Calculated properties

zinc-blende GaAs, As–Ga defect pair (As$_{\mathrm{Ga}}$–Ga$_{\mathrm{As}}$), charge +1, spin 1/2, about Cs symmetry, nucleus: As with 3 As at 2.47 Å and 1 Ga at 2.52 Å, part of the defect, 2.52 Å from the atom with the most spin | DD-PBE0 on HSE06 geometries (remark: probably depends on the cell's size; sensitive to the k-mesh) | quadrupole coupling eQVzz/h of ⁷⁵As -113 MHz | net spin on the atom (in its Voronoi cell) 0.005 electrons